Simulation summary

## orthorhombic ZnAlNO (space group Pmc2_1)
RPA@r2SCAN results
formation energy: -1.73 eV/atom

## CrRuP (space group Pnma)
r²SCAN results
formation energy: -0.62 eV/atom

## tetragonal MgScHf (space group I4mm)
MS2 results
formation energy: 0.00 eV/atom

## cubic VWMnGe (space group F-43m)
RPA@PBEsol results
remark: not the ground state; doubtful: it includes the strain energy of another functional's geometry
formation energy: 0.03 eV/atom

## cubic CaLaIn4 (space group F-43m)
mBEEF results
formation energy: -0.52 eV/atom

## orthorhombic ZrNiSi3 (space group Cmmm)
r²SCAN results
formation energy: -0.63 eV/atom

## orthorhombic Ba2SrY3Ag3Sn3 (space group Imm2)
SevenNet-0 (machine-learned potential) results
formation energy: -0.45 eV/atom

## monoclinic KOsOCl4 (space group C2/m)
r2SCAN+D3(BJ) results
formation energy: -1.22 eV/atom

## trigonal Zr3S3Se2Te (space group P3m1)
optPBE-vdW results
remark: doubtful: it includes the strain energy of another functional's geometry
formation energy: -1.31 eV/atom

## monoclinic Ca2Au2Cd3 (space group C2/m)
PET-MAD-S 1.6 (machine-learned potential) results
formation energy: -0.56 eV/atom

## tetragonal BaCu2Sb2 (space group P4/nmm)
GGA-PBEsol results
formation energy: -0.51 eV/atom

## B4N3P (space group Amm2)
RPA@r2SCAN results
formation energy: -0.60 eV/atom

## rhombohedral CoNi2Pd3 (space group R32)
OFR2 results
remark: doubtful: it includes the strain energy of another functional's geometry
formation energy: 0.11 eV/atom

## Hf3Ti5Zn2 (space group Amm2)
rMS-RPBEl results
remark: doubtful: it includes the strain energy of another functional's geometry
formation energy: -0.05 eV/atom

## tetragonal Au4In3Sb (space group I4/mmm)
PET-OMat-S (machine-learned potential) results
formation energy: -0.16 eV/atom

## monoclinic Mg2Cu2Si3 (space group C2/m)
GGA-PBEsol results
formation energy: -0.07 eV/atom

## hexagonal Zr3Ti3Sn2Si (space group P-62m)
r²SCAN results
formation energy: -0.69 eV/atom

## orthorhombic VNi2Si3 (space group Fmmm)
DFT-LDA results
remark: doubtful: it includes the strain energy of another functional's geometry
formation energy: -0.34 eV/atom

## orthorhombic Pb2SeTe (space group Imma)
r2SCAN+rVV10 results
remark: doubtful: it includes the strain energy of another functional's geometry
formation energy: -0.58 eV/atom

## tetragonal Y3CuO (space group P4/mbm)
r²SCAN results
formation energy: -1.32 eV/atom

## Cs4MgCdPb2 (space group C2/m)
GGA-PBEsol results
formation energy: -0.16 eV/atom

## tetragonal FePd8 (space group I4/mmm), spins ferromagnetic
r²SCAN results
formation energy: -0.11 eV/atom

## CaPdAl4 (space group Cmcm)
r²SCAN results
formation energy: -0.51 eV/atom

## monoclinic C4H3As3 (space group Pc)
r2SCAN+D3(BJ) results
formation energy: 0.56 eV/atom